Compound & Case & Method & Remark & Result \\
\hline
pristine Ru(0001) & reaction [C6H15O3Si]* + MoO2Cl2 → Cl* + [C6H15O3Si]MoO2Cl* at a full inhibitor layer of trimethoxy(propyl)silane (bound by Si(nPr)(OMe)3 → SiC6H15O3* + ½ H2; 1.9 per nm²), 1.57 nm² supercell & r²SCAN+rVV10 & not checked against measurements; other bonds change too & reaction energy before product desorption, relative to the separated reactants -1.44 eV \\
Mo(111) surface reaction step MoO$_2$Cl$_2$(s) + BH$_2$(s) → MoO$_2$Cl(s) + BH$_2$Cl(s), with (s) denoting an adsorbed surface species & - & optB88-vdW//rev-vdW-DF2 & this method puts whole depositions too far uphill & reaction energy for separately adsorbed reactants and products 0.37 eV \\